DFT results

| compound | system | method | remark | result |
|---|---|---|---|---|
| SiF4 adsorbate on a fluorinated wurtzite-type ZnO(10-10) slab, 11.9 F atoms/nm² | molecular adsorption, coverage 0.75 nm⁻² | RPBE-D3//r2SCAN+rVV10 | not checked against measurements; distant slab atoms move, so it may depend on the cell's size; the surface is metastable, as it has a lower form; a bond of the surface opens | adsorption energy, defined as E(adsorbate/surface) − E(surface) − E(free adsorbate) 0.46 eV |
| an isolated pair of neutral F and Ga atoms | lowest electronic state found, head-on collision, by centre-of-mass energy | scalar-relativistic CCSD(T) | not checked against measurements | closest-approach distance at 1 eV 1.295 Å; closest-approach distance at 3 eV 1.257 Å; closest-approach distance at 10 eV 1.165 Å; closest-approach distance at 30 eV 1.025 Å; closest-approach distance at 100 eV 0.822 Å; closest-approach distance at 300 eV 0.604 Å |